Computed values

Formula; Symmetry; System; Theory; Remark; Result
tetragonal AgPd2Hf; P4/mmm, #123; -; GGA-PBEsol; -; "density of states within about 0.2 eV of the Fermi level 0.803 states/eV per atom; mean Fermi velocity 3.692 10⁵ m/s; elastic constant C11 234.0 GPa; elastic constant C12 103.5 GPa; elastic constant C13 164.2 GPa; elastic constant C33 201.5 GPa"
cubic HgRb2Te; Fm-3m, #225; in the unit cell of K2HgTe; r²SCAN; -; calculated band gap 2.3 eV
tetragonal AgZn2W; P4/mmm, #123; -; AM05; -; formation energy 0.1 eV/atom
tetragonal Zn2HgMg2Se5; I-4m2, #119; at a pressure of 2 GPa; r²SCAN; -; change in volume -3.298 %
BeCd2S2Se; Imm2; -; r²SCAN+D3(BJ); -; hole mass (harmonic mean over directions) 0.397 m_e
rhombohedral Al5PBi2Sb2; R3m, #160; biaxially strained by +1.6% in the (0001) plane, cell otherwise fixed; HISS; -; "calculated smallest direct gap 0.700 eV; energy relative to the unstrained cell 6.374 meV/atom; mean in-plane stress, positive in tension 2.194 GPa"
monoclinic Cd2K2STe2; C2/m, #12; -; r²SCAN; -; hole mass (harmonic mean over directions) 0.539 m_e
ZnSiN2; I-42d; +1% biaxial strain in the (110) plane; PET-OMat-S (machine-learned potential); without LO-TO splitting; highest zone-center phonon frequency 847 cm-1
tetragonal AlGa2BN4; P-42m, #111; -; PET-OMAD-S (machine-learned potential); -; formation energy -0.8 eV/atom
CdZnSi2P4; I-4; -; DFT-LDA; -; hole mass (harmonic mean over directions) 0.346 m_e
orthorhombic TiTaB4; Pmmm, #47; superlattice with a 1 + 1 repeat; AM05+SOC; -; density of states within about 0.4 eV of the Fermi level 0.245 states/eV per atom
Ca5MgS6; C2/m; -; SevenNet-0 (machine-learned potential); -; bulk modulus 62 GPa
tetragonal AuNi2W; P4/mmm, #123; -; HSE; -; "density of states within about 0.2 eV of the Fermi level 0.376 states/eV per atom; mean Fermi velocity 6.493 10⁵ m/s"
tetragonal MgCa4Ba; P4/mmm, #123; -; WC; -; density of states within about 0.4 eV of the Fermi level 1.173 states/eV per atom
GaAlN2; R3m; +3.6% biaxial strain in the (0001) plane; GGA-PBEsol; -; "lattice constant a 3.253 Å; lattice constant c 30.33 Å; density 4.472 g/cm³; mean distance to the nearest neighbour 1.928 Å; shortest distance from Ga to its first shell of neighbours 1.953 Å; longest distance from Ga to its first shell of neighbours 1.980 Å"
Sr2SnO2S2; C2/m; -; HSE; -; calculated band gap 3.5 eV
tetragonal Co3Ta; I4/mmm, #139; -; BEEF-vdW; -; formation energy -0.1 eV/atom
orthorhombic Rb2TeS2; Cmc2_1, #36; -; HSE; -; calculated smallest direct gap 1.990 eV
Cs2PtI6; Fm-3m; -; GGA-PBEsol; -; lowest optical phonon at the zone centre (negative if imaginary) 23.70 cm⁻¹
rhombohedral SnNi2La; R-3m, #166; -; r²SCAN; -; volume 20 Å³/atom
triclinic PtO2F2; P-1, #2; -; rVV10; -; volume 13 Å³/atom
rhombohedral NiCoLa2O6; R-3, #148; shear strain of +2.4% between the [11-20] and [1-100] directions; HISS; doubtful: the k-points may have missed a band edge, or a crossing of bands; calculated band gap 2.4 eV
monoclinic B3PAsSb; Cm, #8; +1.6% uniaxial deformation along [100]; GGA-PBEsol; -; volume 14 Å³/atom
TiNb3C4; Pm-3m; on the lattice of Nb3CrC4; rSCAN; -; density of states within about 0.2 eV of the Fermi level 0.320 states/eV per atom
orthorhombic Ru2ZnMo3V6; Immm, #71; -; HSE03; -; density of states within about 0.4 eV of the Fermi level 0.471 states/eV per atom
NaAcPb2Se4; I4/mmm; -; B3PW91; -; calculated band gap 1.8 eV
rhombohedral WNiF6; R-3, #148; -; r²SCAN; -; lowest optical phonon at the zone centre (negative if imaginary) 125.5 cm⁻¹
RbNaS; F-43m; -; HLE17; doubtful; hole mass (harmonic mean over directions) 3.531 m_e
cubic ZnAuTiMg; F-43m, #216; -; GGA-PBEsol; -; lowest optical phonon at the zone centre (negative if imaginary) 104.5 cm⁻¹
Mg2SiO4; P-3m1; +2.4% uniaxial strain along [1-100]; r²SCAN; -; mean transverse strain -0.604 %
rhombohedral AlB3Sb4; R3m, #160; -; GGA-PBEsol; without LO-TO splitting; highest zone-center phonon frequency 587 cm-1
1T-SiTe2; -; -2% uniaxial deformation along [11-20]; optB88-vdW; -; "density of states within about 0.2 eV of the Fermi level 0.470 states/eV per atom; mean Fermi velocity 4.837 10⁵ m/s; energy relative to the unstrained cell 1.587 meV/atom; uniaxial stress, positive in tension -1.109 GPa"